DFT results

Within GFN1-xTB (tight binding), InGa5N6 in Cm, monoclinic (+1% biaxial strain in the (001) plane) is found to have a mean atomic volume of 13.7 Å3/atom.
Sr2TlAsI2 in P-6m2, hexagonal (+2.25% biaxial strain in the (0001) plane, other dimensions held) was studied in DFT-HSE06, where its calculated band gap E_g equals 0.85 eV.
SiGe in R-3m (+3% uniaxial strain along [11-20]) was studied in WC (remark: doubtful: the gap is so narrow that the bands may be crossed or inverted), where its calculated minimum direct band gap equals 0.110 eV.
Pr2VCrO6 in P4/mmm was studied in DFT-PBE, where its enthalpy of formation equals -2.76 eV per atom.
Within DFT-PBE, Ruddlesden-Popper Sr3Mo2O7 (-1% biaxial strain in the (001) plane) is found to have a (001) out-of-plane strain of 0.776 %.
Within revPBE, K2LiBiI6 in Fm-3m, cubic is found to have a calculated band gap E_g of 1.89 eV.
Within MACE-MPA-0 (machine-learned potential), theta-tantalum mononitride in P-6m2, hexagonal (-1.2% biaxial strain in the (0001) plane) (remark: without LO-TO splitting) is found to have a top zone-centre optical mode of 471 cm⁻¹.
Y2Fe17B3 in R-3m, rhombohedral was studied in DFT-PBE, where its mean atomic volume equals 12.4 Å3/atom.